Computed values

formula	case	functional	remark	initial-state In 1s binding-energy shift (relative to its element's mean in the defect-free film) [eV]	initial-state In 1s binding-energy shift (relative to the same atom without the defect) [eV]
a-InGaZnO4 cooled at a rate of 270 × 10¹² K/s	In atom (with a share of the trapped electrons; neighbours O at 2.10, 2.14, 2.27, 2.28 and 2.35 Å; nearest metal Ga at 3.02 Å; 2.06 Å from the defect) at an O vacancy (charge 0; the missing O was bonded to 2 In and 1 Ga; nearest metals In at 1.7 Å, In at 2.1 Å, Ga at 2.4 Å, Ga at 3.1 Å and Ga at 3.4 Å)	r2SCAN	not checked against measurements; a learned potential made the glass; the structure isn't a minimum in HSE06; with the core hole its sign may differ	0.28	0.47